DFT results

formula	symmetry	functional	formation energy per atom [eV atom⁻¹]
Ir$_{5}$MnSc$_{2}$B$_{2}$	P4/mbm, #127	PBE	-0.74